When hexagonal IrLaSb in P-62m is calculated with optB88-vdW (remark: doubtful: it includes the strain energy of another functional's geometry), the enthalpy of formation is -0.79 eV per atom.
When a sheet of HfSeH2 in R-3m (1 layer) is calculated with PBEsol (remark: doubtful: it includes the strain energy of another functional's geometry), the enthalpy of formation is -0.81 eV per atom.
When FeNi3P2 in C2/c is calculated with HSE06 (remark: doubtful: it includes the strain energy of another functional's geometry), the enthalpy of formation is -0.30 eV per atom.
We ran r²SCAN on Mg5PdIn2 in I4/mmm and found that its enthalpy of formation is -0.22 eV per atom.
When tetragonal Zn<sub>2</sub>HgSSe<sub>2</sub> in I-4m2 is calculated with SevenNet-l3i5 (machine-learned potential), the enthalpy of formation is -0.54 eV per atom.
When rhombohedral CuPtBa<sub>2</sub> in R3m is calculated with PET-MAD-S 1.6 (machine-learned potential), the enthalpy of formation is -0.55 eV per atom.
We ran HSE06 on monoclinic ordered BeGeP<sub>0.5</sub>As<sub>1.5</sub> in C2 and found that its enthalpy of formation is -0.28 eV per atom.
We ran PBEsol on Mg4Ag2InGaS8 in Amm2 and found that its enthalpy of formation is -0.94 eV per atom.
When triclinic ordered Ba<sub>2</sub>Zn<sub>0.25</sub>Hg<sub>0.75</sub>O<sub>3</sub> in P1 is calculated with r²SCAN, the enthalpy of formation is -2.15 eV per atom.
We ran optPBE-vdW on CuAsTe3 in Cmc21 (remark: doubtful: it includes the strain energy of another functional's geometry) and found that its enthalpy of formation is 0.04 eV per atom.
When orthorhombic AuCu<sub>5</sub>Pt<sub>4</sub>Ba<sub>2</sub> in Cmmm is calculated with r²SCAN, the enthalpy of formation is -0.35 eV per atom.
When orthorhombic Rh<sub>3</sub>Ni<sub>3</sub>MnTa in Amm2 is calculated with AM05 (remark: doubtful: it includes the strain energy of another functional's geometry), the enthalpy of formation is -0.27 eV per atom.
When ScNi6Si6 in P6/mmm is calculated with r²SCAN, the enthalpy of formation is -0.55 eV per atom.
When triclinic AuPtLa<sub>2</sub>Ge<sub>4</sub> in P-1 is calculated with PBEsol, the enthalpy of formation is -0.84 eV per atom.
We ran HSE06 on monoclinic ordered LaLuTeSe<sub>0.5</sub>S<sub>0.5</sub> in P2/m and found that its enthalpy of formation is -1.76 eV per atom.
Measurements on MgGeO3 (phase not stated) find a formation enthalpy of -1208.3 kJ/mol, or -2.5046 eV/atom (298 K). When post-perovskite magnesium metagermanate is calculated with PBEsol, the enthalpy of formation is -2.15 eV per atom.